Calculated properties

formula; symmetry; method; electronic permittivity by r2SCAN; experiment
monoclinic Cu2CdSiSe3S; Cm; DFT-r2SCAN; 7.97; -
orthorhombic Bi2GeO5; Cmc21; DFT-r2SCAN; 4.85; -
cubic Zn4TeS3; P-43m; DFT-r2SCAN; 6.08; -
rock salt lead polonide; -; DFT-r2SCAN; 33.80; -
tetragonal zinc beryllium oxide ZnBe3O4; I-42m; DFT-r2SCAN; 3.25; -
rhombohedral calcium lead selenide Ca3PbSe4; R-3m; DFT-r2SCAN; 6.32; -
Ga2Si2O7; P21/c; DFT-r2SCAN; 3.03; -
Ca5Si2N6; C2/c; DFT-r2SCAN; 4.81; -
Mg5SeS4; C2/m; DFT-r2SCAN; 5.07; -
orthorhombic magnesium silicon nitride; Pna21; DFT-r2SCAN; 4.07; -
VBO4; C2221; DFT-r2SCAN; 3.47; -
stannite-type CZGS; -; DFT-r2SCAN; 8.10; Cu2ZnGeS4 (phase not stated): electronic permittivity = 6.3 (Sellmeier extrapolation to infinite wavelength, spectroscopic ellipsometry)
MgZn3Te4; P-43m; DFT-r2SCAN; 7.03; -
tetragonal copper beryllium gallium selenide CuBe2GaSe4; I-42m; DFT-r2SCAN; 6.96; -
hexagonal Y3CuGeSe7; P63; DFT-r2SCAN; 8.40; -
chalcopyrite silver aluminium selenide; -; DFT-r2SCAN; 6.12; -